Calculated properties

Au2Si2Yb (I4/mmm); r2SCAN; calculated energy gap 0.0 eV
AgI2Na (P4/mmm); DD-RSH-CAM with spin-orbit coupling; calculated energy gap 2.9 eV
AgBiCl6 (R-3); HSE06; calculated energy gap 0.1 eV
O4OsRb2 (P-62m); HSE06; calculated energy gap 2.5 eV